Ag2Hf2NbPO10 (C2)
functional: DFT (r2SCAN)
ρ: 6.265 g/cc
nearest-neighbor distance averaged over all atoms: 1.840 Å
lattice parameter along the a axis: 7.344 Å
unit-cell parameter b: 8.905 Å
c-axis lattice parameter: 7.703 Å
lattice angle β of the conventional cell: 115.7 deg

Mg4CuZn (I422)
functional: hybrid DFT (HSE06)
heat of formation: -0.1 eV atom⁻¹

ordered HgSn0.5Ge0.5P2 (I-4)
functional: hybrid DFT (HSE06)
computed smallest direct gap: 0.608 eV

Mg3VO4 (P2/c)
functional: PET-OMat-S (machine-learned potential)
bulk elastic modulus: 150 GPa